Calculated properties

ωB97M-V/SMD//B3LYP-D4 run on the aqueous cleavage of the Si-C bond of SiF3-CH2Cl (a cluster model of a low-k film, as made or after a plasma) by HF2⁻, 3 further explicit waters, etchant at 1 mol/L, associative path (remark: this method missed its lab check) finished: overall free-energy barrier ΔG‡ (25 °C, largest climb from the reactants or any earlier minimum) = 85.8 kJ mol⁻¹, log₁₀(k_TST/s⁻¹) per bond (25 °C, [etchant] = 1 M) = -2.2, Eyring log(k2/M⁻¹ s⁻¹) per bond at 25 °C and infinite dilution = 0.6
ωB97M-V/C-PCM//B3LYP-D4 run on cleavage of the Ge-H bond of GeH2(SiH3)-H (a cluster model of SiGe) by HF with H3O⁺ in aqueous solution, microsolvated by 3 additional H2O, c(preassociated etchant) = 1 mol/L, direct path without an adduct (remark: this method missed its lab check; ωB97M-V's barriers for Ge and SiGe are far above those from measured etch rates) finished: overall free-energy barrier ΔG‡ (25 °C, largest climb from the reactants or any earlier minimum) = 142.9 kJ mol⁻¹, log10 of the per-bond transition state theory rate in s⁻¹ at 25 °C with 1 M preformed etchant complex = -12.2
LC-ωPBE-D3(BJ)/SMD//B3LYP-D4 run on aqueous cleavage of the Si-O bond of Si(OH)3-OB(OH)3⁻ (a cluster model of borosilicate glass) by OH⁻ with N(CH3)4⁺, 3 additional explicit water molecules, 1 M preassociated etchant, associative pathway (remark: this method missed its lab check) finished: overall free-energy barrier ΔG‡ (25 °C, largest climb from the reactants or any earlier minimum) = 70.4 kJ mol⁻¹, log10 of the per-bond transition state theory rate in s⁻¹ at 25 °C with 1 M preformed etchant complex = 0.5
PBE0-D3(BJ)/SMD//B3LYP-D4 run on Si–Si bond rupture in aqueous medium with HF2⁻ as the etching species (silicon represented by the cluster SiF3–SiH2OH), extra explicit waters: 3, etchant: 1 M, mechanism: associative (remark: this method missed its lab check) finished: overall free-energy barrier ΔG‡ (25 °C, largest climb from the reactants or any earlier minimum) = 70.2 kJ mol⁻¹, log₁₀(k_TST/s⁻¹) per bond (25 °C, [etchant] = 1 M) = 0.5